First-principles data

Calculations on cubic CsTlBr₃ (space group Pm3̄m) (-1.5% uniaxial strain parallel to [110]) with DFT-PBE yield a calculated E_g of 0.00 eV.
With DFT-PBE, we obtain for orthorhombic ordered Sr₀.₅Ca₀.₅TiO₃ (space group Cmcm) a calculated E_g of 2.10 eV.
Calculations on monoclinic PtSSe (space group Cm) (lattice fixed to that of SnSSe) with rVV10 yield a calculated E_g of 0.55 eV.
With optB88-vdW, we obtain for hexagonal Cs₃NbAl₂Si₃ (space group P6̄2m) a calculated E_g of 0.00 eV.